Calculated properties

According to r2SCAN, Al2Ca3B14 in I4/mmm (treated as non-magnetic) has a density of 2.59 g cm⁻³, an E_coh of 5.67 eV atom⁻¹ and a DOS at EF of 0.13 per eV per atom.

At the PBE level, Zr2PbBaO6 in R3 shows a bulk elastic modulus of 107 GPa.